Calculated properties

crystal & space group & system & method & result \\
\hline
Pd4Cu & I4/m & start: r²SCAN & G₀W₀@r2SCAN & inelastic lifetime τ of 2 eV electrons in the G0W0 approximation 6.9 fs; hot-electron inelastic mean free path at 2 eV calculated with G0W0 8.9 nm; τ$_h$ at 2 eV (G₀W₀) 1.6 fs; inelastic mean free path (IMFP) of 2 eV holes from G₀W₀ 0.5 nm; hot-electron inelastic mean free path at 5 eV calculated with G0W0 2.8 nm \\
YZrN$_2$ & #166 & - & G₀W₀@r2SCAN & inelastic lifetime τ of 2 eV electrons in the G0W0 approximation 6.1 fs; hot-electron inelastic mean free path at 2 eV calculated with G0W0 4.5 nm; hot-electron inelastic mean free path at 5 eV calculated with G0W0 1.3 nm; τ$_h$ at 2 eV (G₀W₀) 5.5 fs; inelastic mean free path (IMFP) of 2 eV holes from G₀W₀ 3.9 nm \\
Y$_5$Cd$_4$Al & #123 & - & G₀W₀@r2SCAN & inelastic lifetime τ of 2 eV electrons in the G0W0 approximation 3.9 fs; hot-electron inelastic mean free path at 2 eV calculated with G0W0 1.4 nm; hot-electron inelastic mean free path at 5 eV calculated with G0W0 0.43 nm; τ$_h$ at 2 eV (G₀W₀) 2.9 fs; inelastic mean free path (IMFP) of 2 eV holes from G₀W₀ 1.7 nm \\
AuGaSn & P4/nmm & - & G₀W₀@r2SCAN & inelastic lifetime τ of 2 eV electrons in the G0W0 approximation 12.9 fs; hot-electron inelastic mean free path at 2 eV calculated with G0W0 13.7 nm; hot-electron inelastic mean free path at 5 eV calculated with G0W0 2.78 nm; τ$_h$ at 2 eV (G₀W₀) 11.2 fs; inelastic mean free path (IMFP) of 2 eV holes from G₀W₀ 8.8 nm \\